Calculations on a (100) slab of FH₂K₃ (Immm) (7.7 Å slab) with HISS yield an ionization energy of 4.44 eV. Calculations on a neutral Sn-on-Au antisite defect (Sn_Au) in Ag₂AuSn (P4/mmm) (32-atom host supercell, chemical potentials taken from the elemental phases) with GGA-PBEsol yield a formation energy E_f of 0.56 eV. Calculations on As₂NiRb₂ (Cmcm) with r²SCAN yield a lattice parameter along the a axis of 6.882 Å, a lattice constant b of 14.25 Å and a c-axis lattice parameter of 5.923 Å. Calculations on the (10-10) surface of ScCuGe (P-62m) (11.1 Å film) with vdW-DF yield a calculated bandgap energy of 0.00 eV.